compound, case, method, remark, result
wurtzite GaN with La on 8.33% of the cation sites, "(0001) film at +3% biaxial strain, one quasi-random Ga44La4N48 cell, single domain", GGA-PBEsol, not checked against measurements, "piezoelectric stress coefficient e33 1.30 C/m2; piezoelectric stress coefficient e31 -0.20 C/m2; piezoelectric stress coefficient e15 -0.17 C/m2; clamped-film piezoelectric coefficient e31,f -0.60 C/m2"
Pca2₁ HfO2 with 18.8% Sn on the cation sites, "zero stress, single Hf26Sn6O64 SQS, single domain, axis 1 ∥ long axis, axis 3 ∥ P (fluorite reference)", GGA-PBEsol, not checked against measurements, piezoelectric stress coefficient e33 -2.24 C/m2; piezoelectric stress coefficient e31 -3.33 C/m2; piezoelectric stress coefficient e32 -1.90 C/m2; piezoelectric stress coefficient e15 -0.52 C/m2; piezoelectric stress coefficient e24 0.34 C/m2
Pca2₁ ZrO2 with Al on 12.5% and Nb on 12.5% of the cation sites, "zero stress, single Zr24Al4Nb4O64 SQS, single domain, axis 1 ∥ long axis, axis 3 ∥ P (fluorite reference)", r2SCAN+rVV10, not checked against measurements, piezoelectric stress coefficient e33 -1.83 C/m2; piezoelectric stress coefficient e31 -3.05 C/m2; piezoelectric stress coefficient e32 -2.24 C/m2; piezoelectric stress coefficient e15 -0.51 C/m2; piezoelectric stress coefficient e24 0.78 C/m2
"vacancy-compensated Nd-doped Pca2₁ HfO2, Nd on 6.25% of cation sites and vacancies on 1.56% of O sites", "(001) thin film under +2% epitaxial strain, equal biaxial, one Hf30Nd2O63 SQS supercell, single-domain, Cartesian 1 along the longest lattice vector of the polar cell, 3 along +P with fluorite as the zero of polarization", r2SCAN+rVV10, not checked against measurements, piezoelectric stress coefficient e33 -2.12 C/m2; piezoelectric stress coefficient e31 -2.99 C/m2; piezoelectric stress coefficient e32 -1.89 C/m2; piezoelectric stress coefficient e15 -0.63 C/m2; piezoelectric stress coefficient e24 0.37 C/m2
"vacancy-compensated Y-doped Pca2₁ HfO2, Y on 6.25% of cation sites and vacancies on 1.56% of O sites", "(001) thin film under 0% epitaxial strain, equal biaxial, one Hf30Y2O63 SQS supercell, single-domain, Cartesian 1 along the longest lattice vector of the polar cell, 3 along +P with fluorite as the zero of polarization", LDA, not checked against measurements, piezoelectric stress coefficient e33 -1.40 C/m2; piezoelectric stress coefficient e31 -1.02 C/m2; piezoelectric stress coefficient e32 -1.30 C/m2; piezoelectric stress coefficient e15 -0.11 C/m2; piezoelectric stress coefficient e24 0.68 C/m2
"magnesium- and silicon-codoped wurtzite GaN, with 8.33% and 8.33% of cation sites occupied, respectively", "0 GPa, Ga40Mg4Si4N48 quasirandom supercell, single configuration, one polar domain", HSE06, not checked against measurements, "piezoelectric stress coefficient e33 0.78 C/m2; piezoelectric stress coefficient e31 -0.43 C/m2; piezoelectric stress coefficient e15 -0.30 C/m2; clamped-film piezoelectric coefficient e31,f -0.63 C/m2"
"vacancy-compensated Ba-doped Pca2₁ HfO2, Ba on 3.12% of cation sites and vacancies on 1.56% of O sites", "zero stress, single Hf31BaO63 SQS, single domain, axis 1 ∥ long axis, axis 3 ∥ P (fluorite reference)", HSE06, not checked against measurements, piezoelectric stress coefficient e33 -1.31 C/m2; piezoelectric stress coefficient e31 -1.93 C/m2; piezoelectric stress coefficient e32 -1.58 C/m2; piezoelectric stress coefficient e15 -0.35 C/m2; piezoelectric stress coefficient e24 0.44 C/m2
wurtzite Al0.67Sc0.33N with Mg on 12.5% of the cation sites and compensating vacancies on 4.17% of the N sites, "stress-free, one quasi-random Al26Sc16Mg6N46 cell, single domain", GGA-PBEsol, not checked against measurements, "piezoelectric stress coefficient e33 3.08 C/m2; piezoelectric stress coefficient e31 -0.68 C/m2; piezoelectric stress coefficient e15 -0.24 C/m2; clamped-film piezoelectric coefficient e31,f -3.45 C/m2"
"magnesium- and tantalum-codoped wurtzite AlN, with 25% and 12.5% of cation sites occupied, respectively", "(0001) layer biaxially strained by -2%, one quasi-random Al30Mg12Ta6N48 structure, one polar domain", r2SCAN+rVV10, not checked against measurements, "piezoelectric stress coefficient e33 1.50 C/m2; piezoelectric stress coefficient e31 -0.66 C/m2; piezoelectric stress coefficient e15 -0.43 C/m2; clamped-film piezoelectric coefficient e31,f -1.25 C/m2"
wurtzite AlN with Be on 12.5% of the cation sites and compensating vacancies on 4.17% of the N sites, "stress-free, one quasi-random Al42Be6N46 cell, single domain", LDA, not checked against measurements, "piezoelectric stress coefficient e33 1.58 C/m2; piezoelectric stress coefficient e31 -0.62 C/m2; piezoelectric stress coefficient e15 -0.32 C/m2; clamped-film piezoelectric coefficient e31,f -1.13 C/m2"
w-Zn0.67Mg0.33O with 8.33% Y and 4.17% compensating vacancies on the cation sublattice, "0 GPa, Zn26Mg16Y4O48 quasirandom supercell, single configuration, one polar domain", r²SCAN, not checked against measurements, "piezoelectric stress coefficient e33 1.52 C/m2; piezoelectric stress coefficient e31 -0.76 C/m2; piezoelectric stress coefficient e15 -0.55 C/m2; clamped-film piezoelectric coefficient e31,f -1.67 C/m2"
polar orthorhombic (Pca21) HfO2 with Ti on 3.12% of the cation sites, "stress-free, one quasi-random Hf31TiO64 cell, single domain, axis 1 the long one and 3 along the polarization as counted from fluorite", HSE06, not checked against measurements, piezoelectric stress coefficient e33 -1.53 C/m2; piezoelectric stress coefficient e31 -2.43 C/m2; piezoelectric stress coefficient e32 -1.70 C/m2; piezoelectric stress coefficient e15 -0.45 C/m2; piezoelectric stress coefficient e24 0.49 C/m2
"zinc- and silicon-codoped wurtzite AlN, with 8.33% and 8.33% of cation sites occupied, respectively", "(0001) layer biaxially strained by 0%, one quasi-random Al40Zn4Si4N48 structure, one polar domain", LDA, not checked against measurements, "piezoelectric stress coefficient e33 1.54 C/m2; piezoelectric stress coefficient e31 -0.64 C/m2; piezoelectric stress coefficient e15 -0.36 C/m2; clamped-film piezoelectric coefficient e31,f -1.11 C/m2"
"vacancy-compensated Y-doped Pca2₁ ZrO2, Y on 6.25% of cation sites and vacancies on 1.56% of O sites", "(001) thin film under -1% epitaxial strain, equal biaxial, one Zr30Y2O63 SQS supercell, single-domain, Cartesian 1 along the longest lattice vector of the polar cell, 3 along +P with fluorite as the zero of polarization", GGA-PBEsol, not checked against measurements, piezoelectric stress coefficient e33 -1.11 C/m2; piezoelectric stress coefficient e31 -0.68 C/m2; piezoelectric stress coefficient e32 -1.68 C/m2; piezoelectric stress coefficient e15 -0.07 C/m2; piezoelectric stress coefficient e24 0.82 C/m2
GaN in the B4 (wurtzite) structure, "(0001)-oriented film, ε = 0% (biaxial), monodomain", r²SCAN, not checked against measurements, "piezoelectric stress coefficient e33 0.73 C/m2; piezoelectric stress coefficient e31 -0.41 C/m2; piezoelectric stress coefficient e15 -0.28 C/m2; clamped-film piezoelectric coefficient e31,f -0.58 C/m2"
wurtzite Al0.67Sc0.33N:Ca (6.25% of cation sites) with compensating N vacancies (2.08% of N sites), "0 GPa, Al29Sc16Ca3N47 quasirandom supercell, single configuration, one polar domain", HSE06, not checked against measurements, "piezoelectric stress coefficient e33 2.52 C/m2; piezoelectric stress coefficient e31 -0.60 C/m2; piezoelectric stress coefficient e15 -0.31 C/m2; clamped-film piezoelectric coefficient e31,f -2.15 C/m2"
wurtzite Al0.75Sc0.25N with Si on 6.25% of the cation sites and compensating vacancies on 2.08% of the cation sites, "stress-free, one quasi-random Al32Sc12Si3N48 cell, single domain", GGA-PBEsol, not checked against measurements, "piezoelectric stress coefficient e33 2.36 C/m2; piezoelectric stress coefficient e31 -0.61 C/m2; piezoelectric stress coefficient e15 -0.29 C/m2; clamped-film piezoelectric coefficient e31,f -1.88 C/m2"
wurtzite Al0.67Sc0.33N with Y on 8.33% of the cation sites, "(0001) film at 0% biaxial strain, one quasi-random Al28Sc16Y4N48 cell, single domain", r2SCAN+rVV10, not checked against measurements, "piezoelectric stress coefficient e33 2.60 C/m2; piezoelectric stress coefficient e31 -0.74 C/m2; piezoelectric stress coefficient e15 -0.28 C/m2; clamped-film piezoelectric coefficient e31,f -2.51 C/m2"
wurtzite Ga0.75Sc0.25N containing 12.5 at.% boron relative to total cations, "0 GPa, Ga30Sc12B6N48 quasirandom supercell, single configuration, one polar domain", GGA-PBEsol, not checked against measurements, "piezoelectric stress coefficient e33 2.12 C/m2; piezoelectric stress coefficient e31 -0.45 C/m2; piezoelectric stress coefficient e15 -0.19 C/m2; clamped-film piezoelectric coefficient e31,f -1.49 C/m2"
"vacancy-compensated Yb-doped Pca2₁ ZrO2, Yb on 18.8% of cation sites and vacancies on 4.69% of O sites", "zero stress, single Zr26Yb6O61 SQS, single domain, axis 1 ∥ long axis, axis 3 ∥ P (fluorite reference)", LDA, not checked against measurements; the polar phase is strongly distorted; functionals disagree widely, piezoelectric stress coefficient e33 -0.24 C/m2
wurtzite AlN containing 50 at.% scandium relative to total cations, "(0001) layer biaxially strained by 0%, one quasi-random Al24Sc24N48 structure, one polar domain", r2SCAN+rVV10, not checked against measurements, "piezoelectric stress coefficient e33 3.94 C/m2; piezoelectric stress coefficient e31 -0.94 C/m2; piezoelectric stress coefficient e15 -0.12 C/m2; clamped-film piezoelectric coefficient e31,f -5.43 C/m2"
"vacancy-compensated Sr-doped Pca2₁ ZrO2, Sr on 3.12% of cation sites and vacancies on 1.56% of O sites", "(111) thin film under -2% epitaxial strain, equal biaxial, one Zr31SrO63 SQS supercell, single-domain, Cartesian 1 along the longest lattice vector of the polar cell, 3 along +P with fluorite as the zero of polarization", r2SCAN+rVV10, not checked against measurements, piezoelectric stress coefficient e33 -2.30 C/m2; piezoelectric stress coefficient e31 -1.25 C/m2; piezoelectric stress coefficient e32 -2.27 C/m2; piezoelectric stress coefficient e15 -0.16 C/m2; piezoelectric stress coefficient e24 0.67 C/m2
polar orthorhombic (Pca21) Hf0.5Zr0.5O2 with Sr on 6.25% of the cation sites and compensating vacancies on 3.12% of the O sites, "(001) film at 0% biaxial strain, one quasi-random Hf15Zr15Sr2O62 cell, single domain, axis 1 the long one and 3 along the polarization as counted from fluorite", r2SCAN+rVV10, not checked against measurements, piezoelectric stress coefficient e33 -1.47 C/m2; piezoelectric stress coefficient e31 -1.22 C/m2; piezoelectric stress coefficient e32 -1.85 C/m2; piezoelectric stress coefficient e15 -0.27 C/m2; piezoelectric stress coefficient e24 0.53 C/m2
"vacancy-compensated Ga-doped Pca2₁ Hf0.5Zr0.5O2, Ga on 12.5% of cation sites and vacancies on 3.12% of O sites", "zero stress, single Hf14Zr14Ga4O62 SQS, single domain, axis 1 ∥ long axis, axis 3 ∥ P (fluorite reference)", GGA-PBEsol, not checked against measurements, piezoelectric stress coefficient e33 -1.40 C/m2; piezoelectric stress coefficient e31 -1.43 C/m2; piezoelectric stress coefficient e32 -1.62 C/m2; piezoelectric stress coefficient e15 -0.12 C/m2; piezoelectric stress coefficient e24 0.63 C/m2